{"formula": "Sr2TiSnO6", "sg": "Fm-3m, cubic", "xc": "DFT (r2SCAN)", "calculated band gap [eV]": 3.61}